First-principles data

Crystal & Space group & Case & experiment & Method & Formation energy [eV per atom] \\
\hline
LaRhAl4Si2 & R-3m & - & - & DFT-r2SCAN & -0.61 \\
LiBaInP2 & Pmc21 & - & - & HSEsol & -0.85 \\
CoRu & P63/mmc & - & - & DFT-r2SCAN & 0.23 \\
RbTlI2Br2 & C2/c & - & - & DFT-HSE06 & -0.94 \\
SrCu2F6 & P21/c & - & - & r2SCAN+rVV10 & -2.66 \\
HfMn3Co3Ni & R-3m & - & - & DFT-r2SCAN & -0.28 \\
Bi2SiS5 & P-1 & - & - & r2SCAN+rVV10 & -0.54 \\
MnIr2O5 & C2/c & - & - & r2SCAN+U & -1.14 \\
Sc6Zr3Ru4Cd2Zn3 & P-3m1 & - & - & r2SCAN+rVV10 & -0.50 \\
InNbO3 & Pca21 & nonmagnetic calculation & - & DFT-r2SCAN & -2.33 \\
CoRh3O6 & Pna21 & - & - & r2SCAN+U & -0.99 \\
tetragonal CuFe2O4 & I41/amd & - & CuFe2O4 (phase not stated): formation enthalpy = -230.69 kcal/mol (single crystal, 298 K) & DFT-HSE06 & -1.38 \\
Ba4Mo2TcO12 & R-3m & - & - & r2SCAN+U & -2.57 \\
FeNi2Bi & Pmna & - & - & r2SCAN+rVV10 & -0.05 \\
Bi2Ge2Te2Se3 & P-3m1 & - & - & vdW-DF3-opt2 & -0.25 \\
PtSi2P4 & Pna21 & - & - & r2SCAN+rVV10 & -0.41 \\
TaTcSb & F-43m & - & - & DFT-r2SCAN & -0.05 \\
Sr3La2As4 & C2/m & - & - & DFT-r2SCAN & -1.53 \\
La5RuSn3 & P63/mcm & - & - & DFT-r2SCAN & -0.72 \\
Fe3ZnAl4 & Im-3m & - & - & DFT-PBEsol & -0.25 \\
Fe4Ni3PtSi16 & I4/mmm & - & - & DFT-r2SCAN & -0.29 \\
Mn(NO3)2 & Pa-3 & - & Mn(NO3)2 (phase not stated): formation enthalpy = -576.26 kJ/mol (298 K) & r2SCAN+U & -0.80 \\
ZrSiSe4 & P21/c & - & - & r2SCAN+rVV10 & -1.03 \\
Ba2MnAlN3 & P1 & - & - & DFT-r2SCAN & -0.75 \\